Calculated properties

Task: estimate the RPBE//r²SCAN+rVV10 result for the etch step Br2(g) → Br (on 1 In and 1 Zn) + Br (on 1 O) (Br2 breaking its Br-Br bond) on pristine amorphous InGaZnO4 (simulation cell of 1.16 nm²) (remark: not checked against measurements; one patch of a glass that a learned potential made).
Answer: energy of adsorption before reaction (negative = favourable) -0.52 eV

Task: estimate the PBEsol ΔSCF on r²SCAN+rVV10 geometries result for a surface Co atom (bonded to 7 Si, and to Cl of the adsorbate; 0.5 Å below the adsorbate-free surface's top heavy atom; one of 2 alike) beside intact adsorbed SnCl4 on CoSi2(111) without adsorbates, its outer trilayer consisting of one Co plane between two Si planes (adsorbed at a surface density of 0.91 × 10¹⁴ per cm²) (remark: its lab check passed, but had no case like this; partly dissociated, with a bond stretched by over 18%; at best metastable, as a reacted form is lower).
Answer: Co 2p3/2 binding energy shift relative to the substrate peak -0.28 eV

Task: estimate the PBE0-D3(BJ)//ωB97X-D3(BJ) result for the gas-phase dissociative electron attachment e⁻ + Ti(OMe)4(OMe2) → Ti(OMe)3(OMe2)⁻ (as loosely held pieces) + OCH3 (remark: not checked against measurements).
Answer: thermochemical threshold at 0 K 3.94 eV

Task: estimate the RPBE//r²SCAN+rVV10 result for the reaction Zr(N2H4)* + 4 F* → Zr vacancy + ZrF4(N2H4)(g) at a top Zr atom (originally bonded to 6 F; already out on the surface, 6.4 Å from its lattice site) on fluorinated monoclinic ZrO2(-111), with 18.0 F per nm² (in a rebuilt form of the surface, 1.33 nm² cell) (remark: not checked against measurements; a state may be metastable; includes a rearrangement of the surface; the surface has many rebuilt forms, and lower ones may exist; the surface is metastable, as it has a lower form).
Answer: etch product desorption energy -0.28 eV

Task: estimate the CCSD(T)//ωB97X-D3(BJ) result for the gas-phase ion-pair formation e⁻ + Mg(OEt)2 → Mg(OEt)⁻ + OEt⁺ (rearranged) + e⁻ (remark: not checked against measurements).
Answer: thermochemical threshold at 0 K 9.23 eV

Q: What does HSE give for interstitial Pd in ZrSiO4 (I41/amd) (in the lowest form on its migration path) (remark: a rival form or path lies close; not checked against measurements)?
A: The relaxation volume ΔV_rel of the 0 charge state is 11.0 Å³.

Q: What does G0W0@ωB97X-D3(BJ)//ωB97X-D3(BJ) give for gaseous PH2(SiMe3) (name: (trimethylsilyl)phosphine)?
A: The EB of occupied level 1 (numbered from the HOMO, degenerate levels grouped) is 9.3 eV, the EB of occupied level 2 (numbered from the HOMO, degenerate levels grouped) is 10.8 eV, the EB of occupied level 3 (numbered from the HOMO, degenerate levels grouped) is 11.1 eV, the EB of occupied level 4 (numbered from the HOMO, degenerate levels grouped) is 11.5 eV, the EB of occupied level 5 (numbered from the HOMO, degenerate levels grouped) is 13.2 eV and the EB of occupied level 6 (numbered from the HOMO, degenerate levels grouped) is 13.7 eV.

Task: estimate the r²SCAN ΔSCF result for a pair made of a substitutional carbon impurity at the oxygen site and a substitutional scandium impurity at the hafnium site (C_O–Sc_Hf) in m-HfO2 (charge +3, on the O site with 3 Hf at 2.04 to 2.14 Å, atom: O with 1 C at 1.36 Å, 1 Sc at 2.31 Å and 2 Hf at 2.31 to 2.33 Å, 1.4 Å from the defect) (remark: such values missed their lab check).
Answer: O 1s core-level shift relative to the same site in the perfect crystal 3.29 eV, O 1s binding energy minus its site-averaged value in the defect-free lattice 3.04 eV, initial-state term of ΔEB(O 1s) (defective minus perfect crystal, same site) 3.09 eV and screening contribution to the O 1s binding-energy shift with respect to the corresponding site in the pristine crystal 0.20 eV

Task: estimate the HSE result for Zn on In's site next to a vacancy of In in bixbyite In2O3 (Ia-3) (in its lowest form at each charge) (remark: not checked against measurements).
Answer: relaxation volume in charge state -1 with the Fermi level at the valence band maximum -0.9 Å³ and relaxation volume for q = -1, EF at the CBM -6.8 Å³

Q: What does RPBE//r²SCAN+rVV10 give for the etch reaction CuCl2(s) + 2 SMe2(g) → CuCl2(SMe2)2(g) of bulk crystalline CuCl2 (C2/m) (remark: only r2SCAN+rVV10 has a lab check's verdict)?
A: The overall ΔE per removed atom is -0.62 eV.

Task: estimate the DD-r²SCAN + one-dimensional multiphonon theory with HSE06 coupling result for Ca on Ga's site next to a vacancy of O in beta-Ga2O3 (C2/m) (on the Ga site with 6 O neighbours at a mean 2.00 Å and the O site with 3 Ga neighbours at a mean 1.87 Å, net spin 1 μB at charge 0 and 0 μB at charge -1, in a metastable form at charge 0) (remark: one charge is never the lowest (negative U); the host also self-traps holes; other routes probably dominate; such values missed their lab check badly, and real capture can be far faster).
Answer: direct MPE hole capture cross section at 300 K (initial charge -1) 3.1e-20 cm²

Q: What does r²SCAN give for interstitial Au in MgAl2O4 spinel (Fd-3m) (remark: the spin is unsure; a lower state may be missing)?
A: The μ_Au in the PAW sphere at defect charge state q = +4 is 0.39 Bohr magnetons and the μ_Au in the PAW sphere at defect charge state q = +2 is 0.44 Bohr magnetons.

Q: What does GGA-PBEsol give for ZrO2 in space group Pca2₁ (No. 29) (polar-phase (011) in-plane lattice, ε∥ = +3%, this phase in its lowest-energy epitaxial orientation) (remark: not checked against measurements)?
A: The relative energy with respect to the ferroelectric Pca2_1 film is 0.0 meV per formula unit.

Task: estimate the HSE06 on r²SCAN geometries result for a Ga atom (bonded to 5 O; 3.27 Å from the defect) (the higher in coupling of 2 such) at an O vacancy (charge 0; the missing O was bonded to 3 Ga; nearest metals Ga at 1.5 Å, Ga at 1.5 Å, Ga at 2.4 Å, Ga at 2.9 Å and Ga at 3.3 Å) in amorphous Ga-Zn oxide (Ga:Zn = 5:1) (remark: such values missed their lab check; a learned potential made the glass).
Answer: nuclear quadrupole coupling constant C_Q of ⁷¹Ga 21.7 MHz

Q: What does GGA-PBEsol give for the V(bcc)/Ru(hcp) interface in the (110)/(0001) orientation (lowest layer listed first, strain within 2.5%, close-packed rows parallel) (remark: the same calculation in r2SCAN missed its lab check; an idealized interface)?
A: The Wad of the V/Ru interface with V below is 5.96 J m⁻².

Task: estimate the RPBE//r²SCAN+rVV10 result for the etch step (*N)2SiF2 + HF(g) → (*N)SiF3 + *NH (HF breaking the Si-N back bond, with a neighbouring group of the surface as the proton's relay; once the site has reacted with 1 HF) on a-Si3N4 with 4.3 NH2/nm² and 4.3 NH/nm² (reacting Si: initial d(Si-F) = 1.59, 1.61 Å, d(Si-N) = 1.73, 1.75 Å, 1.73 Å bond broken, 1.16 nm² supercell) (remark: not checked against measurements; a proton is already shared or passed in the adsorbed state; one patch of a glass that a learned potential made; one site of one small amorphous model; the surface is metastable, as it has a lower form).
Answer: energy of adsorption before reaction (negative = favourable) -0.36 eV

Task: estimate the HSE result for Sc on Al's site next to Zr on Al's site in wurtzite AlN (P63mc) (in its lowest form at each charge) (remark: not checked against measurements).
Answer: formation energy relative to the unstrained crystal at -1.5% hydrostatic volume strain, defect charge 0 344 meV, formation energy relative to the unstrained crystal at +1.5% hydrostatic volume strain, defect charge 0 -334 meV, E_form(ε_biax = -2%) − E_form(ε_biax = 0), (001) plane, q = 0 717 meV, E_form(ε_biax = +2%) − E_form(ε_biax = 0), (001) plane, q = 0 -778 meV, change in defect formation energy at -1% strain under uniaxial stress along [100] for charge state 0, most favorable orientation 106 meV and change in defect formation energy at +1% strain under uniaxial stress along [100] for charge state 0, most favorable orientation -157 meV

Task: estimate the DD-r²SCAN result for a pair made of a substitutional gold impurity and a substitutional boron impurity (Au_Si–B_Si) in diamond cubic Si (ground-state configuration in each charge state) (remark: the spin is unsure; the pair may not be bound).
Answer: lowest diagonal component of the elastic dipole tensor in its principal axes, for charge state -1 and a Fermi level at the valence band edge (positive if it swells the crystal) -9.1 eV, second-largest principal value of the elastic dipole tensor Pij at q = -1 with the Fermi level at the valence band edge (positive sign for expansion) -9.1 eV and P1 in the -1 charge state for EF = Ev (elastic dipole principal values ordered P1 ≥ P2 ≥ P3, positive for dilatation of the crystal) -6.7 eV

Task: estimate the HISS result for the hydrogen interstitial (H_i) in rutile TiO2 (net spin moment: 0 μB for charge +1, 1 μB for charge 0) (remark: depends on the cell's size; such values missed their lab check).
Answer: energy released on relaxing charge state +1 from the equilibrium geometry of charge state 0 to its own 1.18 eV, Huang-Rhys parameter for charge state +1, from the relaxed geometry of charge state 0 21, energy of the effective phonon mode at charge +1, 1D configuration coordinate for the +1/0 transition 51 meV and energy of the effective phonon mode at charge 0, 1D configuration coordinate for the +1/0 transition 49 meV

Task: estimate the r²SCAN result for Rh at the Σ5 (310)[001] symmetric tilt grain boundary in bcc Mo (substituting for Mo 1.2 Å from the boundary plane, one solute atom per 0.78 nm²) (remark: this method missed its lab check).
Answer: segregation energy relative to a substitutional site in bulk Mo (negative = favorable segregation) -0.86 eV

Q: What does GGA-PBEsol give for Sc-substituted polar orthorhombic HfO2 with Sc on 6.25% of cation sites and 1.56% of the O sites vacant to compensate it (+3% biaxial strain relative to the polar phase's (111) plane, lowest-energy orientation for this phase, one Hf30Sc2O63 SQS cell) (remark: not checked against measurements)?
A: The relative energy with respect to the ferroelectric Pca2_1 film is 0.0 meV per formula unit.

Task: estimate the harmonic transition-state theory on optB88-vdW//rev-vdW-DF2 result for the reaction ScCp3* → Sc(cyclo[CCHCHCHCH])Cp2* + H* on Sc/Si-terminated ScSi(010) (axes c < a < b) (remark: the same calculation in rev-vdW-DF2 missed its lab check on barriers; an adsorbate's ring lies on the surface, and has nearly left its metal).
Answer: log10 of the forward rate constant in s⁻¹ at 200 °C 10.1, log10 of the forward rate constant in s⁻¹ at 300 °C 10.6, log10 of the forward rate constant in s⁻¹ at 400 °C 10.9 and lg(k_rev/s⁻¹) at 300 °C, site-normalised, unit coverages 2.5

Q: What does RPBE-D3//r²SCAN+rVV10 give for Ta(NMe2)5 adsorbed on α-cristobalite SiO2(101) with 4.9 F per nm² (molecularly adsorbed at 0.61 per nm²) (remark: not checked against measurements)?
A: The adsorption energy (negative if bound) is -0.60 eV.

Task: estimate the HSE result for a substitutional sulfur impurity at the oxygen site (S_O) in quartz-type GeO2 (charge +1, spin 1/2, about C1 symmetry, nucleus: Ge with 3 O at 1.72 Å and 1 S at 2.26 Å, 2.26 Å from the atom with the most spin, mean of 2 alike) (remark: a lower, rearranged state exists; the isotropic part lacks core polarization).
Answer: ⁷³Ge Fermi contact hyperfine interaction 9.28 MHz and ⁷³Ge axial hyperfine parameter b (defined by A∥ = a + 2b) 0.52 MHz